Simulation summary

| compound | space group | system | method | remark | result | measured |
|---|---|---|---|---|---|---|
| WO₃ | P2₁/c | - | DFT-PBEsol | - | lattice constant c 7.682 Å; β of the conventional cell 90.33 ° | - |
| GaAs | I4̄m2 | ε_biaxial = +3%, strain plane (001) | DFT-PBEsol | doubtful | lattice constant c 5.497 Å | - |
| Sc₂ZnGeO₆ | R3 | substitutional F on the O site (4-fold site), 16.7% F substitution | DFT-PBE | doubtful | lattice constant c 14.67 Å; change in volume per atom 3.773 % | - |
| ordered InP₀.₅As₀.₅ | R3m | substitutional Cd on the In site (next to 1 As and 3 P), 1 of 14 replaced | DFT-PBE | doubtful | lattice constant c 21.06 Å; change in volume per atom -0.731 % | - |
| Pt₃SSe₅ | P3m1 | substitutional Sb on the Se site (site 3 of 5), 20% Sb substitution | rev-vdW-DF2 | doubtful | lattice constant c 14.75 Å | - |
| ordered Mg₀.₈Zn₀.₂O | R3̄m | substitutional F on the O site (site 3 of 3), 20% F substitution | DFT-PBEsol | doubtful | lattice constant c 42.38 Å; change in volume per atom 14.96 % | - |
| Nb₂WMoS₈ | P3m1 | substitutional Ta on the Nb site (site 1 of 2), 16.7% Ta substitution | PBE+D3(BJ) | doubtful | lattice constant c 23.94 Å | - |
| TiPt3SSe7 | Pm | Br substituting for Se (site 6 of 7), 14.3% Br | r²SCAN+D3(BJ) | doubtful | lattice constant c 11.32 Å | - |
| Li₆CuAl | P6̄m2 | substitutional Ag on the Li site (site 1 of 2), 8.33% Ag substitution | DFT-r2SCAN | doubtful | lattice constant c 4.609 Å | - |
| CuNi3Zn4 | I4/mmm | Ag substituting for Ni (next to 4 Ni and 8 Zn), under +1.6% of biaxial strain in the (001) plane, 16.7% Ag | DFT-PBEsol | doubtful | lattice constant c 6.796 Å | - |
| Hf2Ti2AlN3 | P63/mmc | Zr substituting for Hf, 25% Zr | DFT-r2SCAN | doubtful | lattice constant c 24.05 Å; mean distance from the doped site to its 6 nearest neighbours 2.282 Å | - |
| ordered Zr₀.₂₅Ti₀.₇₅O₂ | Immm | - | DFT-r2SCAN | doubtful | lattice constant c 6.636 Å | - |
| RuPt | P4/mmm | substitutional Pd on the Pt site, -1.6% equibiaxial strain parallel to (001), Pd doping level 12.5% | DFT-PBEsol | doubtful: the k-mesh, or the interpolation on it, may be too coarse | lattice constant c 3.928 Å; mean distance from the doped site to its 12 nearest neighbours 2.700 Å; change in volume per atom -0.195 % | - |
| Co₄Cu₃ | P3m1 | substitutional Ni on the Cu site (site 5 of 6), 16.7% Ni substitution | DFT-PBEsol | doubtful | lattice constant c 28.46 Å | - |
| Pb2HfSnO6 | P4mm | - | DFT-r2SCAN | doubtful | lattice constant c 4.157 Å | - |
| calcite-type LuBO₃ | - | substitutional Cl on the O site, 16.7% Cl substitution | DFT-PBEsol | - | lattice constant c 16.86 Å; mean distance from the doped site to its nearest neighbour 2.256 Å; change in volume per atom 10.49 % | - |
| ordered Sn₀.₂Si₀.₃Ge₀.₅ | R3m | substitutional Ga on the Sn site (site 2 of 2), 25% Ga substitution | DFT-r2SCAN | doubtful: two programs disagree under PBEsol | lattice constant c 50.17 Å | - |
| InSb | I-4m2 | under +1.5% of biaxial strain in the (001) plane | DFT-PBEsol | doubtful | lattice constant c 6.441 Å | - |
| rhombohedral graphite (C) | R3̄m | - | rVV10 | doubtful | lattice constant c 10.08 Å | a = 2.46, c = 10.06 Å (graphite, rhombohedral) |
| In₂CTe | R3m | substitutional As on the C site, 1 of 7 replaced | DFT-PBE | doubtful | lattice constant c 22.18 Å | - |
| PtPdSe₄ | P2₁/c | substitutional Au on the Pd site, 1 of 4 replaced | rev-vdW-DF2 | doubtful | lattice constant c 7.779 Å | - |
| ScInGa2Se6 | P-3m1 | As substituting for Se (next to 3 Ga), 1 in 18 | DFT-r2SCAN | doubtful | lattice constant c 18.54 Å | - |
| TiV₂MoO₁₀ | P4mm | - | DFT-PBE | doubtful | lattice constant c 4.408 Å | - |
| ZrO2 | P42/nmc | P substituting for O, 1 in 16 | DFT-PBEsol | - | lattice constant c 5.293 Å; mean distance from the doped site to its 2 nearest neighbours 2.369 Å; change in volume per atom 8.106 % | - |
| ordered Ge₀.₆₂₅Si₀.₃₇₅ | R3m | substitutional Mn on the Si site (site 1 of 3), 1 of 12 replaced | DFT-PBEsol | doubtful | lattice constant c 38.57 Å | - |
| Al2NP | R3m | Si substituting for Al (4-fold site), 7.14% Si | DFT-PBEsol | doubtful | lattice constant c 17.34 Å | - |
| BN | P6̄m2 | - | r²SCAN+rVV10 | doubtful | lattice constant c 6.507 Å | a = 2.504, c = 6.661 Å (α, hexagonal) |
| GeSi₅ | P2/m | substitutional Al on the Ge site, 1 of 4 replaced | DFT-PBEsol | doubtful | lattice constant c 9.518 Å | - |
| KCuH3 | I4/mcm | Y substituting for K, 1 in 8 | DFT-r2SCAN | doubtful | lattice constant c 7.006 Å; change in volume per atom -3.592 % | - |
| TaHf5CN5 | P3m1 | P substituting for C, 1 in 4 | DFT-r2SCAN | doubtful: the cells may differ in a second way, such as a distortion that only some of them made, so their differences needn't come from the stated change | lattice constant c 15.69 Å | - |
| Cd₅HgS₃Te₃ | P3m1 | substitutional I on the Te site (site 2 of 3), 1 of 9 replaced | DFT-PBEsol | doubtful | lattice constant c 21.43 Å | - |
| ordered Si₀.₅Ge₀.₅O₂ | P4̄m2 | - | rev-vdW-DF2 | doubtful | lattice constant c 7.802 Å | - |